PBE run on MgMnCo4 (space group F-43m) finished: largest atomic moment = 3.51 μB, magnetisation = 1.49 T, size of the spin polarisation at Fermi level = 69 %, lead of parallel spins over the best other order = 89 meV per magnetic atom
r²SCAN+U run on Fe3VO6 (space group C2/m) finished: volume = 11 Å³/atom
PBE0 run on KIF4 (space group P2/c) finished: volume = 21 Å³/atom
r²SCAN run on LuY2Ni3Pb3 (space group Amm2) finished: density = 10.37 g/cm³, energy above competing phases = 37 meV/atom, cohesive energy = 4.36 eV/atom, states at Fermi level = 0.41 per eV per atom
r²SCAN run on CuAl (space group P213) finished: net moment = 0.0 μB/atom
r²SCAN with spin-orbit coupling run on Rb2CuSb (space group Cmcm) finished: inversion energy by r2SCAN (negative if inverted) = 1.52 eV
r²SCAN run on ν-DyBO3 (space group P-1) finished: volume = 11 Å³/atom
G0W0@r²SCAN run on IrSi3BAs4 (space group P1), start: r²SCAN finished: least direct gap by G0W0 from r2SCAN = 2.34 eV, excess of the least direct gap over the band gap by G0W0 from r2SCAN = 0.06 eV